First-principles data

| crystal | space group | theory | lowest zone-center optical phonon frequency (negative if imaginary) [1/cm] |
|---|---|---|---|
| Ag2RuSc3 | P4/mmm | HSEsol | 79.63 |